Compound & Space group & System & Theory & Remark & Result \\
\hline
V$_{2}$Ta$_{2}$C$_{3}$ & P$\bar{1}$, #2 & - & r²SCAN & - & lattice constant a 3.064 Å; lattice constant b 5.201 Å; lattice constant c 5.377 Å \\
1T-PtS$_{2}$ & P$\bar{3}$m1, #164 & Zn on the Pt site, sublattice concentration 1/9 & r²SCAN+rVV10 & doubtful: the moment doesn't fit the electron count, so bands are partly filled on this k-mesh & net spin moment of the cell 0.615 μB; largest spin moment on one atom 0.085 μB \\
ordered Ga$_{0.75}$Al$_{0.25}$P$_{0.75}$As$_{0.25}$ & Pmm2, #25 & neutral Ga vacancy defect (site 3 of 3), simulation box of 32 atoms & SCAN+rVV10 & doubtful: the moment doesn't fit the electron count, so bands are partly filled on this k-mesh & calculated widest gap near the Fermi level 1.130 eV; calculated gap between filled and empty levels 0.000 eV \\
Sn$_{2}$NiAuBa & - & (100)-oriented film, thickness ≈ 9 Å, indices referred to the ordered cell & PBEsol & - & density of states within about 0.2 eV of the Fermi level 0.718 states/eV per atom \\
Y5Ru4Ga & P4/mmm & (110) surface, 9.6 Å film & PBEsol & doubtful & density of states within about 0.2 eV of the Fermi level 0.869 states/eV per atom \\
Al$_{3}$ZnAg$_{4}$Ca$_{2}$ & P$\bar{4}$m2, #115 & Pb on the Ag site (site 3 of 3), sublattice concentration 1/16 & HSE06 & - & density of states within about 0.4 eV of the Fermi level 0.404 states/eV per atom \\
InPd$_{2}$Yb$_{2}$ & P4/mbm, #127 & Mg on the In site, sublattice concentration 1/6 & r²SCAN & doubtful & substitution energy 0.5 eV \\
Y$_{3}$Si$_{2}$ & P4/mbm, #127 & neutral Y vacancy defect (6-fold site), simulation box of 30 atoms & HSE06 & - & density of states within about 0.4 eV of the Fermi level 0.476 states/eV per atom \\
InGa2BNP3 & P1 & - & PBEsol & - & bulk modulus 108 GPa \\
ZnIr2Se4 & I41/amd & S substituting for Se, 1 in 16 & r²SCAN & - & substitution energy -0.2 eV \\
TiPt$_{3}$TeSe$_{7}$ & Cm, #8 & isolated sheet, number of layers: 2 & HSEsol & - & calculated band gap 0.6 eV \\
6R-TaS$_{2}$ & R3m, #160 & Hf on the Ta site (site 1 of 2), sublattice concentration 1/8 & r²SCAN+D3(BJ) & doubtful: the cells may differ in a second way, such as a distortion that only some of them made, so their differences needn't come from the stated change & density of states within about 0.4 eV of the Fermi level 0.429 states/eV per atom \\